1. Ra<sub>2</sub>SrSe<sub>3</sub> (space group P-3m1), Se<sub>i</sub> defect: HSE06 transition level above valence band (+2/0) 0.56 eV, transition level below conduction band (+2/0) 2.40 eV, transition level above valence band (0/-2) 2.64 eV, transition level below conduction band (0/-2) 0.32 eV